DFT results

Sn2GeSeTe2 (P3m1)
functional: HLE17
hole mass (harmonic mean over directions): 0.332 m_e

CH7N7O4 (Pc), +0.75% biaxial strain in the (001) plane
functional: rVV10
remark: doubtful
hole mass (harmonic mean over directions): 4.720 m_e

rhombohedral Ga2B2P3Sb (R3m, No. 160), +3% biaxial strain in the (0001) plane
functional: TASK
hole mass (harmonic mean over directions): 0.202 m_e

triclinic nitrogen (P-1, No. 2), +1.5% uniaxial strain along [010], other dimensions held
functional: DFT (LDA)
remark: doubtful
hole mass (harmonic mean over directions): 5.027 m_e

tetragonal SnPtS4 (P-4m2, No. 115)
functional: DFT-r2SCAN
hole mass (harmonic mean over directions): 0.983 m_e

monoclinic Ga3B2As4Sb (Cm, No. 8)
functional: DFT-PBEsol
hole mass (harmonic mean over directions): 0.145 m_e

orthorhombic bismuth selenide (Pnma, No. 62), +0.75% biaxial strain in the (001) plane
functional: DFT-r2SCAN
hole mass (harmonic mean over directions): 0.546 m_e
energy relative to the unstrained cell: 0.454 meV/atom
mean in-plane stress, positive in tension: 0.354 GPa
experiment: unstrained Bi2Se3 (R-3m): hole mass = 0.12 m_e

monoclinic C2H6Zn (P2_1/c, No. 14)
functional: DFT (LDA)
remark: doubtful
hole mass (harmonic mean over directions): 2.518 m_e